SnS2O6 in Pa-3, on the lattice of SnSe2O6 by DFT (PBE) => mean NN distance 1.634 Å, mean distance d_avg of the 3 nearest atoms from the S site 1.576 Å
Mn2FeCo in #47, (001) plane strained biaxially by +1.5%, remaining dimensions unchanged by DFT-LDA => mean NN distance 2.404 Å, minimum first-shell distance around Fe 2.404 Å, longest center-to-vertex distance in the Fe coordination polyhedron 2.797 Å